Computed values

formula, case, method, remark, Bader charge on the reacting W atom in the transition state [e], Bader charge on the reacting C atom in the transition state [e]
Pt(111) clean surface, "reaction W(CO)5* → W(CO)4* + CO* (further dissociation; following W(CO)6 → W(CO)5* + CO*; the grafted W is bonded to four Pt of the surface), lateral cell area of 1.07 nm²", r2SCAN+rVV10, its electronic state is in doubt, 1.60, 1.01